Simulation summary

a free-standing (001) film of 6 cation layers cut from polar orthorhombic (Pca21) Hf0.5Zr0.5O2, polar axis c, Hf and Zr in alternate planes, with 1 × (F⁻ added on the positive face and O replaced by F on the negative face) per 26 Å² cell | HSE06 on r2SCAN+rVV10 geometries (remark: not checked against measurements; the k-mesh can miss a band edge) | depth of the bulk conduction band minimum below the vacuum level of the positive polar face: 1.79 eV | electron affinity χ of the negatively poled surface, referenced to the bulk conduction band minimum: 2.68 eV
a free-standing (010) film of 6 cation layers cut from polar orthorhombic (Pca21) ZrO2, polar axis c, with 1 HF taken up on each face per 27 Å² cell | r2SCAN+rVV10 (remark: not checked against measurements; sensitive to the arrangement of H; the k-mesh can miss a band edge) | bulk-referenced electron affinity (average of the two surfaces): 3.81 eV
substrate-free HfO2 film 6 cation layers thick, cut parallel to the (001) plane of the monoclinic P21/c crystal, with 1 × (O replaced by 2 F) on each face per 26 Å² cell | HSE06 on r2SCAN+rVV10 geometries (remark: not checked against measurements; the k-mesh can miss a band edge) | bulk-referenced electron affinity (average of the two surfaces): 2.78 eV